Computed values

According to DFT-HSE06, the sodium interstitial (Naᵢ) in 3C-SiC has a (+/0) donor level below the conduction band of 0.04 eV. According to DFT-HSE06, phosphorus replacing tin (P_{Sn}) in tetragonal rutile SnO₂ (remark: further charges may be stable) has a (+/0) donor level below the conduction band of 0.03 eV. According to r2SCAN with HSE06 band edges, chlorine replacing oxygen (Cl_{O}) in anatase TiO₂ has a (+/0) donor level below the conduction band of 0.00 eV.